r2SCAN with HSE06 band edges run on Pd3CaBa2O6 (space group Fmmm), point defect Co_{Pd}, site 8g at 0.33 0 0 (remark: further charges may be stable) finished: (0/-) charge transition level below the CBM = 0.71 eV
r2SCAN+rVV10 run on AgAu3S2 (space group R-3m) finished: zz component of the Au electric-field-gradient tensor in its principal axis system = -47.3 ×10²¹ V/m², Au quadrupolar asymmetry parameter η_Q = 0.04, absolute value of eQV_zz/h at the gold nucleus = 626 MHz, max. NQR freq. (Au) = 313 MHz